Computed values

BiSbSe3 (space group Cm) by N12-SX (remark: doubtful: it includes the strain energy of another functional's geometry) -> E_mix (ref. Bi2Se3 and Sb2Se3, both P-3m1) -2.747 meV/atom
Bi4Sb2Se9 (space group C2/m, monoclinic) by N12 (remark: doubtful: it includes the strain energy of another functional's geometry) -> E_mix (ref. Bi2Se3 and Sb2Se3, both P-3m1) -3.404 meV/atom